Calculated properties

NbTaLi<sub>2</sub>O<sub>6</sub> in R3 | LAK | mixing energy relative to LiTaO<sub>3</sub> and LiNbO<sub>3</sub> in the R3c structure: 2.407 meV/atom